optB86b-vdW run on MoVS3Se (Pmm2, no. 25), bismuth substitutional on sulfur (Bi_S) (site 2 of 3), on 1 of 12 sublattice sites finished: mean density of states in a window of roughly ±0.4 eV centred on E_F = 0.544 states/eV per atom
BLYP run on BaSr2InO (P4/mmm) finished: mean density of states in a window of roughly ±0.4 eV centred on E_F = 0.664 states/eV per atom
HSE06 run on Zr3NbCo8 (R3m, no. 160), tantalum substitutional on zirconium (Ta_Zr) (next to 12 Co, 1 Nb and 3 Zr), 16.7% Ta-doped (remark: doubtful: the cells may differ in a second way, such as a distortion that only some of them made, so their differences needn't come from the stated change) finished: mean density of states in a window of roughly ±0.4 eV centred on E_F = 0.796 states/eV per atom
HSE06 run on Au4Cu2LiZn2 (C2/m, no. 12) finished: mean density of states in a window of roughly ±0.4 eV centred on E_F = 0.220 states/eV per atom, mixing energy relative to Au4Cu2Zn3 and Au4Cu2Li3 in the C2/m structure = -5.730 meV/atom
PBEsol run on Rh3Bi2S2 (I213), neutral H interstitial, 28-atom cell finished: mean density of states in a window of roughly ±0.4 eV centred on E_F = 0.476 states/eV per atom
LDA run on Pt5Se8Te2 (P-3m1, no. 164) finished: mean density of states in a window of roughly ±0.4 eV centred on E_F = 0.325 states/eV per atom
vdW-DF-C09 run on La2Ag3Cu2 (C2/m, no. 12) finished: mean density of states in a window of roughly ±0.4 eV centred on E_F = 0.626 states/eV per atom
PBEsol run on Hf2MoPd (P4/mmm, no. 123), tungsten substitutional on molybdenum (W_Mo), on 1 of 8 sublattice sites finished: mean density of states in a window of roughly ±0.4 eV centred on E_F = 0.674 states/eV per atom
LDA run on CsCl-type RhIn finished: mean density of states in a window of roughly ±0.4 eV centred on E_F = 0.518 states/eV per atom
WC run on WAlO4 (Cmmm, no. 65), rhenium substitutional on tungsten (Re_W), on 1 of 4 sublattice sites (remark: doubtful: the cells may differ in a second way, such as a distortion that only some of them made, so their differences needn't come from the stated change) finished: mean density of states in a window of roughly ±0.4 eV centred on E_F = 0.112 states/eV per atom, spin polarisation in the vicinity of the Fermi level = 18.40 %, largest on-site spin moment = 0.529 Bohr magnetons
optB88-vdW+U run on CaNi2RuO6 (R3, no. 146) (remark: doubtful) finished: mean density of states in a window of roughly ±0.4 eV centred on E_F = 0.548 states/eV per atom, spin polarisation in the vicinity of the Fermi level = -29.38 %, largest on-site spin moment = 1.604 Bohr magnetons
r2SCAN+SOC run on NiAs-type AlAs (P63/mmc), Zr substituting for Al, 1 in 18 (remark: doubtful) finished: mean density of states in a window of roughly ±0.4 eV centred on E_F = 0.123 states/eV per atom
vdW-DF2 run on Fe5Ga2Si (I4/mmm), Al substituting for Si, 1 in 4 finished: mean density of states in a window of roughly ±0.4 eV centred on E_F = 0.838 states/eV per atom, spin polarisation in the vicinity of the Fermi level = 14.32 %, total magnetic moment per cell = 8.874 Bohr magnetons, largest on-site spin moment = 1.943 Bohr magnetons
r2SCAN+SOC run on La5YAs6 (C2/m) finished: mean density of states in a window of roughly ±0.4 eV centred on E_F = 0.089 states/eV per atom
r²SCAN run on Ca4Ni (R-3m, no. 166) finished: mean density of states in a window of roughly ±0.4 eV centred on E_F = 0.689 states/eV per atom
r²SCAN run on MgHf4InC2 (P-6m2, no. 187) finished: mean density of states in a window of roughly ±0.4 eV centred on E_F = 0.422 states/eV per atom